Computed values

compound & system & method & remark & result \\
\hline
V_O + S near the interface of a-Al$_{2}$O$_{3}$ on a-InGaZnO$_{4}$ & 5.1 angstroms inside the Al$_{2}$O$_{3}$ (amorphous) from interface 1 & HISS & one site in one model; a metastable level in HSE06; the passivant doesn't stay bonded at the defect; the defect moves or rebonds away from this site; an unsure charge correction; the same calculation in HSE06 missed its lab check & +6/+5 trap level above the valence band edge of amorphous InGaZnO$_{4}$ 3.07 eV \\
N on O's site with added H near the interface of amorphous SiO2 on amorphous InGaZnO4 & 3.0 Å into the amorphous InGaZnO4 from interface 1 & r2SCAN meta-GGA & one site in one model; one charge is only metastable; the glass itself may hold the carrier; the passivant doesn't stay bonded at the defect; includes a wider rearrangement of the stack; an unsure charge correction; its depth differs with its charge; the same calculation in HSE06 missed its lab check & +5/+4 trap level above the valence band edge of amorphous InGaZnO$_{4}$ 2.04 eV; +4/+3 trap level above the valence band edge of amorphous InGaZnO$_{4}$ 2.09 eV \\
Hf-site Ga near the a-HfO$_{2}$/a-InGaZnO$_{4}$ interface & 8-coordinated site (all O) in amorphous HfO$_{2}$, 0.6 Å away from interface 2 & r2SCAN meta-GGA & one site in one model; a metastable level in HSE06; the glass itself may hold the carrier; the same calculation in HSE06 missed its lab check & 0/-1 trap level above the valence band edge of amorphous InGaZnO$_{4}$ 0.73 eV \\